Computed values

At the rev-vdW-DF2 level, a 2D sheet of MoS₄Sn shows a DOS within ~0.2 eV of EF of 0.362 states/eV per atom.
At the DFT (PBE) level, NbMoCN (P3m1) shows a DOS within ~0.2 eV of EF of 0.384 states/eV per atom and an average vF of 3.282 10⁵ m/s.
According to r²SCAN+D4, Ag₂Al₃ (#164) (-3% uniaxial strain parallel to [0001]) has a DOS within ~0.2 eV of EF of 0.267 states/eV per atom.
At the GFN1-xTB (tight binding) level, a 2D sheet of NbS₄W (both in-plane lattice constants changed by -1.5%) shows a DOS within ~0.2 eV of EF of 0.733 states/eV per atom, a ΔE vs. the undeformed cell of 3.811 meV per atom and an average in-plane stress (tensile positive) of -1.625 N/m.
According to PBE+D3(BJ), AuGaS₂ (#187) has a DOS within ~0.2 eV of EF of 0.282 states/eV per atom.
According to rSCAN, rhombohedral Sb (R-3m) (remark: doubtful) has a DOS within ~0.2 eV of EF of 0.053 states/eV per atom.
At the WC level, CoHfNi₂Si₄ (#6) (-2% uniaxial strain parallel to [100]) shows a DOS within ~0.2 eV of EF of 0.506 states/eV per atom.
Experimentally, Pt (Fm-3m) has a shear modulus of 64 GPa (approximate, sample dependent), a Young's modulus of 168 GPa (293 K), a C11 of 347 GPa (fcc) and a C12 of 250.7 GPa (fcc, 298 K). At the SCAN level, Pt (Fm-3m) shows a DOS within ~0.2 eV of EF of 1.603 states/eV per atom, an average vF of 4.759 10⁵ m/s, a GH of 32.78 GPa, a VRH-averaged elastic modulus E of 94.81 GPa, a single-crystal elastic constant C11 of 345.4 GPa and a single-crystal elastic constant C12 of 269.6 GPa.
At the DFT-LDA level, NiSn3P4 (I-42m) (at 4 GPa) (remark: doubtful) shows a DOS within ~0.2 eV of EF of 0.049 states/eV per atom.
According to DFT (r2SCAN), AlLa₂O₆Ru (#225) has a DOS within ~0.2 eV of EF of 0.434 states/eV per atom.
According to DFT (PBEsol), Fe₂MnNi₃ (#10) has a DOS within ~0.2 eV of EF of 0.780 states/eV per atom, an electron spin polarization in an energy window around EF of -32.37 % and a maximum local spin moment of 3.238 μ_B.
According to DFT (PBEsol), LaSi₄Zr₃ (#6) (under biaxial strain of -0.75% in the (001) plane) has a DOS within ~0.2 eV of EF of 0.444 states/eV per atom.
At the WC level, CrNiSe₂ (#164) (-0.8% uniaxial strain parallel to [11̄00]) shows a DOS within ~0.2 eV of EF of 0.584 states/eV per atom, an electron spin polarization in an energy window around EF of 51.86 % and a maximum local spin moment of 2.807 μ_B.
At the DFT (r2SCAN) level, ruthenarsenite (AsRu) (-1% uniaxial strain parallel to [001]) shows a DOS within ~0.2 eV of EF of 0.711 states/eV per atom, a ΔE vs. the undeformed cell of 0.702 meV per atom and a stress along the uniaxial loading direction (positive for tension) of -1.378 GPa.
According to r²SCAN+D3(BJ), ClCuMgP (#160) has a DOS within ~0.2 eV of EF of 0.256 states/eV per atom and an average vF of 6.374 10⁵ m/s.
According to DFT (PBE), a sheet of Fe2PCl (on the lattice of Fe2AsCl) has a DOS within ~0.2 eV of EF of 0.549 states/eV per atom, an electron spin polarization in an energy window around EF of -0.54 % and a maximum local spin moment of 2.493 μ_B.
At the DFT (PBE) level, CoGeNiSi (#4) (under biaxial strain of +1% in the (001) plane) shows a DOS within ~0.2 eV of EF of 0.457 states/eV per atom.
At the DFT (r2SCAN) level, AgCu₂Sn (#225) (under biaxial strain of +0.75% in the (001) plane) shows a DOS within ~0.2 eV of EF of 0.208 states/eV per atom, an average vF of 12.93 10⁵ m/s, a ΔE vs. the undeformed cell of 0.401 meV per atom and an average in-plane stress (tensile positive) of 0.484 GPa.
According to DFT (PBEsol), Ba2TiNbO6 (P4/mmm) (on the lattice of Sr2TiNbO6) has a DOS within ~0.2 eV of EF of 0.188 states/eV per atom.
At the DFT (PBEsol) level, AuSb₂Sn₂ (#41) (under biaxial strain of +2% in the (001) plane) (remark: doubtful) shows a DOS within ~0.2 eV of EF of 0.480 states/eV per atom and a ΔE vs. the undeformed cell of 4.745 meV per atom.
According to rVV10, AlInAs2 (P-3m1) has a DOS within ~0.2 eV of EF of 0.455 states/eV per atom.
According to DFT (PBEsol), BaIrO₄Sr (#107) has a DOS within ~0.2 eV of EF of 0.520 states/eV per atom.
At the DFT (PBEsol) level, AlCNi₃ (#221) (+3% uniaxial strain parallel to [110]) shows a DOS within ~0.2 eV of EF of 0.419 states/eV per atom, a ΔE vs. the undeformed cell of 4.635 meV per atom and a stress along the uniaxial loading direction (positive for tension) of 4.986 GPa.
According to TPSS, hcp Ir (#194) (at a pressure of 20 GPa) has a DOS within ~0.2 eV of EF of 1.086 states/eV per atom.
At the MS2 level, Co2NiSn6 (P-3m1) shows a DOS within ~0.2 eV of EF of 0.354 states/eV per atom.
According to SCAN, C₂SiW (#186) has a DOS within ~0.2 eV of EF of 0.425 states/eV per atom.
According to DFT-LDA, Hf4ZrN5 (I4/mmm) (-1% biaxial strain in the (001) plane) has a DOS within ~0.2 eV of EF of 0.291 states/eV per atom, a ΔE vs. the undeformed cell of 5.541 meV per atom and an average in-plane stress (tensile positive) of -7.933 GPa.
At the rSCAN level, AlSb (#187) (fixed InSb cell) shows a DOS within ~0.2 eV of EF of 0.525 states/eV per atom.
At the DFT (PBEsol) level, CoPtPdNi (Pm) (+0.5% biaxial strain in the (001) plane) shows a DOS within ~0.2 eV of EF of 1.264 states/eV per atom, an electron spin polarization in an energy window around EF of -63.85 %, a maximum local spin moment of 1.905 μ_B, a ΔE vs. the undeformed cell of 0.555 meV per atom and an average in-plane stress (tensile positive) of 1.390 GPa.
At the DFT (PBEsol) level, CaCd2AsBi (P3m1) (on the lattice of CaMg2AsBi) shows a DOS within ~0.2 eV of EF of 0.048 states/eV per atom.
According to DFT (PBEsol), CaGa₂ (#194) (at a pressure of 1 GPa) has a DOS within ~0.2 eV of EF of 0.122 states/eV per atom.
According to r²SCAN+D3(BJ), ordered Sn₀.₅Ge₀.₂₅Si₀.₂₅ (#25) (remark: doubtful) has a DOS within ~0.2 eV of EF of 0.032 states/eV per atom.